Calculated properties

According to r2SCAN-D4/SMD//B3LYP-D4, the aqueous-phase reaction of Sc(OH)2(OScCl2(H2O))(H2O) with HF to give ScFCl2(H2O) and Sc(OH)3(H2O) (undissociated solutes at 1 mol L⁻¹ in pure water, no explicit solvent molecules) (remark: checked against only a few measurements; the continuum hydrates HF too weakly) has a Gibbs energy of reaction at 25 °C of -19.2 kJ/mol.
At the r2SCAN+rVV10 level, the reaction O-H* + AlMe2(OiPr) → O-AlMe(OiPr)* + CH4 (first ligand exchange) on hydroxylated wurtzite ZnO(10-10), with 3.0 terminal OH, 3.0 bridging OH and 3.0 H2O per nm² (1.34 nm² cell) shows a length of the new Al-O bond in the product of 1.67 Å.
According to RPBE, O diffusion along the Σ13 (510)[001] symmetric tilt grain boundary in fcc Cu (remark: the same calculation in r2SCAN missed its lab check) has an energy of the substitutional O above the most stable state of O there of 0.16 eV and an energy of the interstitial O above the most stable state of O there of 0.00 eV.
According to r2SCAN, a Ga atom (bonded to 5 O at 1.87 to 1.99 Å) in amorphous oxide of In and Ga in the atomic ratio 1:5 (undefected host, quenched structure no. 4) (remark: such values missed their lab check; a learned potential made the glass) has a quadrupole coupling C_Q of ⁷¹Ga of 9.6 MHz and a field-gradient asymmetry η of 0.62.